{"compound": "amorphous SiO2 with a free OH density of 1.4 nm⁻²", "system": "etch step (*O)3SiF + HF(g) + H2O(g) → (*O)2SiF2 + *OH + H2O(g) (HF breaking the Si-O back bond, with H2O as the proton's relay), attack on the 1.66 Å bond of the Si with pre-reaction bonds to F (1.58 Å) and O (1.62, 1.64, 1.66 Å), in a cell of 1.45 nm²", "method": "r²SCAN+rVV10", "remark": "one patch of a glass that a learned potential made; one site of one small amorphous model; other bonds change too; the surface is metastable, as it has a lower form", "highest occupied level of the slab (after the step, with any gaseous product gone, relative to vacuum) [eV]": -7.67, "lowest unoccupied level of the slab (after the step, with any gaseous product gone, relative to vacuum) [eV]": -1.94, "change in the cell's outward dipole (after the step, with any gaseous product gone, from the surface before the step) [e Å]": 0.01}
{"compound": "the gas-phase reaction Ru(hfac)2(CO)2 → Ru(hfac)2(CO) + CO", "system": "hfac: hexafluoroacetylacetonate", "method": "a collision-limit estimate on ωB97M(2)//PBE0-D3(BJ) with Lindemann falloff", "remark": "not checked against measurements", "log10 of an upper bound on the rate constant in s⁻¹ (300 °C, in 100 Pa of N2)": 1.6}
{"compound": "O diffusion away from the bulk at the Si-terminated Mo3Si(110) surface", "system": "1.5 oxygen atoms per square nanometer, reaching the best surface site from the best buried site no deeper than 2.15 Å", "method": "rev-vdW-DF2", "remark": "not checked against measurements", "overall barrier (without zero-point energy) [eV]": 0.05, "zero-point correction to the barrier [eV]": -0.02, "rate prefactor (300 °C) [s⁻¹]": 6.8e+12}
{"compound": "amorphous indium-gallium oxide (3:1 In:Ga)", "system": "In atom (bonded to 7 O at 2.13 to 2.62 Å), melt-quench model no. 3, without defects", "method": "HSE06 on r²SCAN geometries", "remark": "such values missed their lab check, which had only other elements; a learned potential made the glass", "quadrupole coupling C_Q of ¹¹⁵In [MHz]": -137}
{"compound": "thermal ALD recipe for IrSi (pulse order: Ir(CH2CHCH2)(CO)3, SiH4) on IrSi(011) with Si surface termination (b < a < c cell)", "system": "doses: 10 Pa for 2 s then 100 Pa for 10 s, with 5 s purges", "method": "a mean-field microkinetic model on r²SCAN+rVV10//rev-vdW-DF2 (worse than guessing on published processes)", "remark": "this model missed its lab check; growth from the precursor alone may be false; the model has no sink for the precursor's carbon, so any that stays limits growth; unlimited, CVD-like growth from an endless supply of gas, off the film's composition, with solid C favoured", "net Ir growth per cycle (300 °C) [atoms/nm²]": 2.2, "net Si growth per cycle (300 °C) [atoms/nm²]": 3.7, "net Ir growth per cycle (400 °C) [atoms/nm²]": 20, "net Si growth per cycle (400 °C) [atoms/nm²]": 34}
{"compound": "single Si adatom on Si(111), with one H on each top Si atom", "method": "transition-state theory on r²SCAN+rVV10", "remark": "this method missed its lab check on barriers; it has partly or wholly broken a bond of the surface; the prefactor is assumed, and may be tenfold off", "rate per path of hopping in the easiest direction (25 °C) [s⁻¹]": 1.2e-08, "rate per path of hopping in the easiest direction (100 °C) [s⁻¹]": 0.00021, "rate per path of hopping in the easiest direction (250 °C) [s⁻¹]": 17, "rate per path of hopping in the easiest direction (400 °C) [s⁻¹]": 9300}
{"compound": "conversion of adsorbed HCOOH and adsorbed oxygen into adsorbed HCOO and adsorbed OH on Ru(10-15)", "method": "harmonic transition-state theory on optB88-vdW//rev-vdW-DF2", "remark": "the same calculation in rev-vdW-DF2 missed its lab check on barriers; the barrier may be too low, as DFT didn't follow the whole path", "log10 of the forward rate constant in s⁻¹ (200 °C, per site at unit coverages)": 10.0, "log10 of the forward rate constant in s⁻¹ (300 °C, per site at unit coverages)": 10.5, "log10 of the forward rate constant in s⁻¹ (400 °C, per site at unit coverages)": 10.9, "log10 of the backward rate constant in s⁻¹ (300 °C, per site at unit coverages)": 1.9}
{"compound": "the reaction Al(N(CH3)2)(CH3)2* → Al(N(CH3)2)(CH3)* + CH3* on Mo(321)", "method": "optB88-vdW//rev-vdW-DF2", "remark": "the same calculation in rev-vdW-DF2 missed its lab check", "activation barrier from the adsorbed reactant [eV]": 0.07, "energy of the transition state relative to the gas-phase reactant [eV]": -2.90}